Mg₂CdZn₂S₅ (No. 5) | DFT (r2SCAN) | net magnetic moment μ: 0.00 μ_B/atom